Task: estimate the r2SCAN+rVV10 result for Pt_1 on Ru(10-10) (remark: this method missed its lab check on metal adatoms; the slab's magnetism may be an artefact).
Answer: adsorption energy from the free atom (negative if bound) -6.224 eV

Task: estimate the RPBE result for Rh_1 on Pd(100) (remark: the same calculation in r2SCAN+rVV10 missed its lab check on metal adatoms; the slab's magnetism may be an artefact).
Answer: adsorption energy from the free atom (negative if bound) -3.681 eV